Simulation summary

r2SCAN gives Nb3Pb2O9 (space group P4/mmm, No. 123) a formation energy per atom of -2.45 eV per atom.

PBE gives Al6Pd3Ce (space group P6/mmm, No. 191) a formation energy per atom of -0.58 eV per atom.

r2SCAN+rVV10 gives Fe2Mn5S8 (space group Amm2, No. 38) a formation energy per atom of -0.89 eV per atom.

r2SCAN predicts that Pd10Hf9 (space group P4/mmm, No. 123) has a formation energy per atom of -0.49 eV per atom.

r2SCAN+U predicts that Ba8Mn13Ge3O40 (space group P2/m) has a formation energy per atom of -2.25 eV per atom.

r2SCAN gives CrSrO2 (space group Cmcm, No. 63) a formation energy per atom of -2.49 eV per atom.

r2SCAN+rVV10 predicts that ScIBr (space group P2_1/m, No. 11) has a formation energy per atom of -1.54 eV per atom.

r2SCAN gives CdCs2Te2 (space group Ibam, No. 72) a formation energy per atom of -1.10 eV per atom.

r2SCAN predicts that Mn5As2O12 (space group R-3, No. 148) has a formation energy per atom of -1.79 eV per atom.

r2SCAN+rVV10 predicts that CrBe2ZnN4 (space group I-4, No. 82) has a formation energy per atom of -0.67 eV per atom.

PBE predicts that BiPdSr (space group Pnma, No. 62) has a formation energy per atom of -0.75 eV per atom.

Experiment gives OsCl4 (phase not stated) a formation enthalpy of -60.9 kcal/mol (298 K). r2SCAN+rVV10 predicts that osmium tetrachloride (space group I4/mmm, No. 139) has a formation energy per atom of -0.41 eV per atom.

PBE predicts that ZrBa2P2Cl2 (space group R-3m, No. 166) (treated as non-magnetic) has a formation energy per atom of -1.65 eV per atom.

r2SCAN+rVV10 predicts that AlMn2NaO6 (space group C2/m, No. 12) has a formation energy per atom of -2.41 eV per atom.

r2SCAN predicts that delafossite copper scandium oxide (space group R-3m, No. 166) has a formation energy per atom of -2.59 eV per atom.

r2SCAN+rVV10 gives Os2YSi2 (space group I4/mmm, No. 139) a formation energy per atom of -0.78 eV per atom.

As measured, Fe(OH)3 (phase not stated) has a formation enthalpy of -823 kJ/mol (298 K, precipitate). r2SCAN+U+rVV10 predicts that iron(III) hydroxide (space group Cc, No. 9) has a formation energy per atom of -1.30 eV per atom.

r2SCAN+rVV10 predicts that CoAsTe (space group Pmn21) has a formation energy per atom of -0.24 eV per atom.

HSEsol predicts that PdPt3S4 (space group Pmmm) has a formation energy per atom of -0.63 eV per atom.

r2SCAN gives Rh6GdSb4 (space group P-6m2, No. 187) a formation energy per atom of -0.63 eV per atom.

r2SCAN+U gives KHfTi2O6 (space group P21) a formation energy per atom of -3.19 eV per atom.

r2SCAN+U predicts that MnCrO4H (space group P2_1, No. 4) has a formation energy per atom of -1.85 eV per atom.

r2SCAN+rVV10 gives Ba5Sb4 (space group Cmce, No. 64) a formation energy per atom of -1.32 eV per atom.

r2SCAN+rVV10 gives GaHgCuI6 (space group C2, No. 5) a formation energy per atom of -0.38 eV per atom.